crystal	space group	method	remark	result
VCo3	Pm-3m	r2SCAN+rVV10	-	electronic density of states near the Fermi level (within about 0.4 eV) 0.815 states/eV per atom
MnIr5	Cmmm	DFT-r2SCAN	-	electronic density of states near the Fermi level (within about 0.4 eV) 0.829 states/eV per atom; spin polarization around the Fermi energy 28.22 %; largest local spin magnetic moment μ_spin 3.225 μ_B
inverse Heusler Fe₂NiGa	-	TPSS	-	electronic density of states near the Fermi level (within about 0.4 eV) 0.588 states/eV per atom; spin polarization around the Fermi energy -17.25 %; largest local spin magnetic moment μ_spin 2.612 μ_B
TaNbFe	Fmmm	TASK	doubtful: the average over energy may be far from the value at the Fermi level itself, and can even change the other way	electronic density of states near the Fermi level (within about 0.4 eV) 1.033 states/eV per atom
HfPd₃	Pm-3m	DFT-r2SCAN	-	electronic density of states near the Fermi level (within about 0.4 eV) 0.424 states/eV per atom
MnFeNi4Si2	P4/mmm	vdW-DF-cx	-	electronic density of states near the Fermi level (within about 0.4 eV) 0.823 states/eV per atom; spin polarization around the Fermi energy -36.80 %; largest local spin magnetic moment μ_spin 2.859 μ_B
ZrTiSi₂	Pmn2₁	rev-vdW-DF2	-	electronic density of states near the Fermi level (within about 0.4 eV) 0.383 states/eV per atom
YPtSi2	Cmcm	DFT-PBEsol	-	electronic density of states near the Fermi level (within about 0.4 eV) 0.323 states/eV per atom